According to r²SCAN, NaLiMgF₄ in Imma, no. 74 has a mean atomic volume of 11.7 Å^3/atom.